Computed values

Within LDA, monoclinic Ca2HgO2Cl2 (No. 12) is found to have a v_t (polycrystal) of 2.163 km/s and a θ_D^el of 270.5 K. Within LDA, rhombohedral CuSc2O (No. 160) (-3% isotropic strain within the (0001) plane) is found to have a density of states within about 0.2 eV of the Fermi energy of 0.887 states/eV per atom, an avg. Fermi velocity v_F of 2.286 10⁵ m/s, an elastic strain energy of 18.04 meV per atom and a mean in-plane normal stress in the tension-positive convention of -7.006 GPa. Within MS2, hexagonal Hf2SiC (No. 194) is found to have a volume of 15.2 Å3/atom. trigonal Ti2Sn3S7Se3 (No. 156) (uniaxially strained by +1.5% along [11-20], zero transverse strain) was studied in r2SCAN+D3(BJ), where its calculated direct gap E_g,dir equals 0.402 eV. Within WC, LiInSnTe3Se (P1) is found to have a m_h* (harmonic average over directions) of 0.252 mₑ. Within HSE06+D3, HfRuI6 (P-31m) (+1.5% biaxial strain in the (0001) plane) is found to have a calculated energy gap of 2.41 eV. ZnAl2O4 spinel (Fd-3m) (-2.25% uniaxial strain along [111], other dimensions held) was studied in optB86b-vdW, where its elastic strain energy equals 6.310 meV per atom and its stress along the uniaxial loading direction (positive for tension) equals -8.954 GPa. LiCuGa2Se4 (I-4) (+0.75% uniaxial strain along [110]) was studied in PBEsol, where its volume equals 22.1 Å3/atom.